{"compound": "Hf36In18BN18", "space_group": "Cm, no. 8", "system": "no spin", "method": "r²SCAN", "E_form [eV atom⁻¹]": -1.11}
{"compound": "Ru7B3", "space_group": "P6_3mc, no. 186", "method": "r²SCAN", "E_form [eV atom⁻¹]": -0.14}
{"compound": "Sc5Te8", "space_group": "C2/m", "method": "r²SCAN", "E_form [eV atom⁻¹]": -1.36}
{"compound": "KZnAsO4", "space_group": "I-4, no. 82", "method": "r2SCAN+rVV10", "E_form [eV atom⁻¹]": -1.71}
{"compound": "monoclinic bismuth scandate", "method": "HSE", "E_form [eV atom⁻¹]": -2.39}
{"compound": "zirconium pyrophosphate", "space_group": "Pnnm, no. 58", "method": "PBE0", "E_form [eV atom⁻¹]": -2.79}
{"compound": "Mn7ZnN2", "space_group": "P4/mmm", "method": "r2SCAN+rVV10", "E_form [eV atom⁻¹]": -0.39}
{"compound": "Y6VO12", "space_group": "R-3, no. 148", "method": "r²SCAN", "E_form [eV atom⁻¹]": -3.49}